Simulation summary

Crystal; Symmetry; System; Functional; DOS within ~0.2 eV of E_F [states/eV per atom]; Total energy per atom referenced to zero strain [meV/atom]; Stress along the uniaxial loading direction (positive for tension) [GPa]
Mn6IrPd; P-6m2; +1.6% uniaxial strain along [0001]; DFT (PBE); 0.812; 4.309; 7.106